formula	symmetry	functional	result
CsMnO4Rb2	I-42m, no. 121	r2SCAN+U	formation enthalpy -1.74 eV per atom
ScHfCo2	Fm-3m	r2SCAN	reflectivity at 450 nm 50 %; reflectivity at 550 nm 45 %; reflectivity at 633 nm 42 %; reflectivity at 650 nm 42 %
Nb5SiB2	I4/mcm	r2SCAN	formation enthalpy -0.73 eV per atom
Ca3Mg7Pt4	C2/m	r2SCAN	stiffness coefficient c44 37.7 GPa; stiffness coefficient c55 22.6 GPa; stiffness coefficient c66 34.5 GPa; stiffness coefficient c15 -4.6 GPa; stiffness coefficient c25 2.4 GPa; stiffness coefficient c35 -1.0 GPa